Computed values

A Zn atom (bonded to 4 O at 1.85 to 2.27 Å) in amorphous Ga-Zn oxide (Ga:Zn = 1:2) (defect-free, quenched sample 1) was studied in LAK on r2SCAN geometries (remark: such values missed their lab check; a learned potential made the glass), where its ⁶⁷Zn NQCC (C_Q) equals -35.2 MHz.